First-principles data

[AM05] stannite-type copper zinc germanium selenide (remark: doubtful: it includes the strain energy of another functional's geometry): E_f = -0.2 eV/atom
[DFT (r2SCAN)] Ba2PbCaSe3S [P1]: E_f = -1.9 eV/atom